Simulation summary

* PrPS (Pnma, No. 62), at 300 K: r²SCAN 50% thermal conductivity accumulation frequency 62 cm-1, 90% thermal conductivity accumulation frequency 139 cm-1
* YScSe₃ (R3, No. 146), at 600 K: r2SCAN+rVV10 50% thermal conductivity accumulation frequency 39 cm-1, 90% thermal conductivity accumulation frequency 94 cm-1
* alpha-calcium chromite, at 300 K: r2SCAN+U 50% thermal conductivity accumulation frequency 90 cm-1, 90% thermal conductivity accumulation frequency 242 cm-1
* Mn2TeS6 (C2/m), at 600 K: r2SCAN+rVV10 50% thermal conductivity accumulation frequency 58 cm-1, 90% thermal conductivity accumulation frequency 140 cm-1
* WO(P2O7) (C2/m), at 300 K: r2SCAN+rVV10 50% thermal conductivity accumulation frequency 60 cm-1, 90% thermal conductivity accumulation frequency 328 cm-1
* Cu3TaTe4 (P-43m), at 300 K: r2SCAN+rVV10 50% thermal conductivity accumulation frequency 34 cm-1, 90% thermal conductivity accumulation frequency 60 cm-1
* GaAlP₂ (R3m, No. 160), at 300 K: r²SCAN 50% thermal conductivity accumulation frequency 68 cm-1, 90% thermal conductivity accumulation frequency 163 cm-1
* ZnBeGe₂N₄ (I-4, No. 82), at 600 K: r²SCAN 50% thermal conductivity accumulation frequency 100 cm-1, 90% thermal conductivity accumulation frequency 185 cm-1
* Mg2Rh3O8 (C2/m), at 300 K: r²SCAN 50% thermal conductivity accumulation frequency 80 cm-1, 90% thermal conductivity accumulation frequency 179 cm-1
* Cs₂Rb₂ZnAs₂ (R-3m, No. 166), at 300 K: r2SCAN+rVV10 50% thermal conductivity accumulation frequency 24 cm-1, 90% thermal conductivity accumulation frequency 58 cm-1
* SrSi(BO₃)₂ (R-3, No. 148), at 600 K: r²SCAN 50% thermal conductivity accumulation frequency 95 cm-1, 90% thermal conductivity accumulation frequency 462 cm-1
* Fe3(BO3)F3 (P63/m), at 300 K: r2SCAN+U 50% thermal conductivity accumulation frequency 63 cm-1, 90% thermal conductivity accumulation frequency 173 cm-1
* MnIn₂F₆ (P-1, No. 2), at 300 K: r2SCAN+U 50% thermal conductivity accumulation frequency 48 cm-1, 90% thermal conductivity accumulation frequency 218 cm-1
* FeScIrO6 (P-31c), at 600 K: r2SCAN+U 50% thermal conductivity accumulation frequency 64 cm-1, 90% thermal conductivity accumulation frequency 257 cm-1
* vanadium pentoxide (C2/m, No. 12), at 300 K: r2SCAN+rVV10 50% thermal conductivity accumulation frequency 79 cm-1, 90% thermal conductivity accumulation frequency 370 cm-1
* IrPSe (Pca2₁, No. 29), at 300 K: r²SCAN 50% thermal conductivity accumulation frequency 84 cm-1, 90% thermal conductivity accumulation frequency 141 cm-1
* Al₂CS (I-42d, No. 122), at 600 K: r²SCAN 50% thermal conductivity accumulation frequency 131 cm-1, 90% thermal conductivity accumulation frequency 268 cm-1
* BaPd₂S₄ (P2₁/m, No. 11), at 300 K: r²SCAN 50% thermal conductivity accumulation frequency 41 cm-1, 90% thermal conductivity accumulation frequency 131 cm-1
* Mn₂VSbO₆ (P2₁/c, No. 14), at 300 K: r2SCAN+U 50% thermal conductivity accumulation frequency 66 cm-1, 90% thermal conductivity accumulation frequency 235 cm-1
* brannerite-type magnesium metavanadate, at 300 K: r2SCAN+rVV10 50% thermal conductivity accumulation frequency 97 cm-1, 90% thermal conductivity accumulation frequency 376 cm-1
* Zr₃Pd₃Sb₄ (I-43d, No. 220), at 300 K: r²SCAN 50% thermal conductivity accumulation frequency 37 cm-1, 90% thermal conductivity accumulation frequency 117 cm-1
* Sr₂CaS₃ (Immm, No. 71), at 300 K: r2SCAN+rVV10 50% thermal conductivity accumulation frequency 62 cm-1, 90% thermal conductivity accumulation frequency 144 cm-1
* anatase HfO2 (I41/amd), at 600 K: r²SCAN 50% thermal conductivity accumulation frequency 75 cm-1, 90% thermal conductivity accumulation frequency 296 cm-1
* Ta₆S (P-1, No. 2), at 600 K: r²SCAN 50% thermal conductivity accumulation frequency 51 cm-1, 90% thermal conductivity accumulation frequency 134 cm-1